With GGA-PBEsol, we obtain for migration of the B interstitial in anatase (titanium dioxide) (path: the lowest for long-range travel, charge +3) (remark: not checked against measurements) a migration barrier of 1.01 eV, a migration volume (positive if pressure raises the barrier) of 2.0 Å³, a slope of the migration barrier with tensile biaxial strain in the (001) plane of -66 meV/%, a slope of the migration barrier with tensile strain under uniaxial stress along [100] (minimum over orientations) of -33 meV/% and a slope of the migration barrier with tensile strain under uniaxial stress along [100] (maximum over orientations) of -22 meV/%.

With optB86b-vdW on r²SCAN geometries, we obtain for Al migration by the interstitial mechanism in TiTaN2 in I41/amd (an ordered alloy) (remark: not checked against measurements) a migration barrier (along [100]) of 0.87 eV, a migration barrier (in all three dimensions) of 0.93 eV and a solution energy at the highest saddle (against bulk Al) of 8.75 eV.

Calculations on Ni diffusion via vacancies in molybdenum in No. 229 (on Mo's site, paired with a vacancy of Mo) with r²SCAN (remark: not checked against measurements) yield a migration barrier (in all three dimensions) of 1.23 eV, a top of the highest hop in which the guest moves (above the lowest guest-vacancy pair) of 0.76 eV and a solute-vacancy binding energy (positive if they attract) of 0.30 eV.

With HSE, we obtain for diffusion of the Ge(Zr)-V(Zr) complex in m-zirconia (path: the lowest for long-range travel along one line, charge -4) (remark: not checked against measurements) a migration barrier of 2.71 eV.

Calculations on the Si self-interstitial (Si(i)) in zirconium monosilicide in No. 63 with RPBE (remark: the same calculation in r2SCAN missed its lab check on diffusion in compounds) yield a migration barrier (along a) of 1.37 eV, an activation energy of diffusion, formation plus migration (along a, stoichiometric crystal at 300 °C) of 5.72 eV, a migration barrier (along c) of 1.84 eV and an activation energy of diffusion, formation plus migration (along c, stoichiometric crystal at 300 °C) of 6.18 eV.

With PBEsol on r²SCAN geometries, we obtain for migration of the Ag interstitial in zirconium nitride in No. 225 (remark: not checked against measurements) a migration barrier (in all three dimensions) of 1.37 eV, a solution energy at the highest saddle (against bulk Ag) of 11.66 eV, an energy of the true interstitial above the lowest form, where it takes a host atom's site of 0.84 eV and a migration barrier as a true interstitial, never resting on a host atom's site of 0.53 eV.

With RPBE, we obtain for diffusion of the N vacancy along the (10-11) twin boundary in WC-type TaN (remark: not checked against measurements) a migration barrier (along [1-210]) of 1.85 eV, a migration barrier (along [10-1-2]) of 3.46 eV, a migration barrier in the easiest direction minus the bulk's of -1.92 eV and a migration barrier in the easiest direction minus the bulk's, plus the segregation energy of -3.14 eV.

With RPBE, we obtain for diffusion of the interstitial Al along the Σ3 (112)[1-10] symmetric tilt grain boundary in rock-salt TiN (remark: not checked against measurements; a path might leave an antisite behind) a migration barrier (along [11-1]) of 4.67 eV, a migration barrier in the easiest direction minus the bulk's of 0.47 eV and a migration barrier in the easiest direction minus the bulk's, plus the segregation energy of -6.39 eV.

With GGA-PBEsol, we obtain for F migration by the interstitial mechanism in bixbyite In2O3 in Ia-3 (path: the lowest for long-range travel, charge -1) (remark: not checked against measurements) a migration barrier of 1.63 eV, a migration volume (positive if pressure raises the barrier) of 1.5 Å³, a slope of the migration barrier with tensile biaxial strain in the (001) plane (minimum over orientations) of -55 meV/%, a slope of the migration barrier with tensile biaxial strain in the (001) plane (maximum over orientations) of 48 meV/%, a slope of the migration barrier with tensile strain under uniaxial stress along [110] (minimum over orientations) of -53 meV/% and a slope of the migration barrier with tensile strain under uniaxial stress along [110] (maximum over orientations) of 29 meV/%.

With r²SCAN, we obtain for the Al adatom on Al-terminated C2/m CuAl(11-1) (top atoms shifted to the lowest form found in the cut's own cell, cell with β = 125°) (remark: this method missed its lab check on pure metals' adatoms; its lowest form is Al vacancy plus 2 × Al adatom; a lower form of the defect may exist; this form of the face wouldn't be stable in equilibrium; the path runs obliquely to this direction) a migration barrier (along [1-10]) of 0.88 eV, a migration barrier counted from the lowest metastable state on its path (along [1-10]) of 0.54 eV, a migration barrier (across [1-10]) of 0.88 eV and a migration barrier counted from the lowest metastable state on its path (across [1-10]) of 0.54 eV.

With HSE, we obtain for diffusion of the Hf(Ga)-V(Ga) complex in monoclinic gallium oxide (path: the lowest for long-range travel along one line, charge -2) (remark: depends on the cell's size; not checked against measurements) a migration barrier of 2.57 eV, a migration volume (positive if pressure raises the barrier) of 2.1 Å³, a slope of the migration barrier with tensile biaxial strain in the (001) plane of 110 meV/% and a slope of the migration barrier with tensile strain under uniaxial stress along [100] of 97 meV/%.

Calculations on Ru vacancy (V(Ru)) diffusion in ruthenium in No. 194 (self-diffusion) with PBEsol on r²SCAN geometries (remark: not checked against measurements) yield a migration barrier (in all three dimensions) of 2.41 eV.